| Crystal | Symmetry | System | Theory | Near-Fermi-level density of states (DOS, window half-width ≈ 0.2 eV) [states/eV per atom] |
|---|---|---|---|---|
| Cd3SbAs | Cmme, #67 | under 4.5 GPa | DFT-r2SCAN | 0.235 |